Ni2P2O7 (nickel diphosphate) in P-31m by DFT-HSE06 → calculated band gap Eg 5.39 eV
EuOs2P2 in I4/mmm by DFT-r2SCAN → calculated band gap Eg 0.00 eV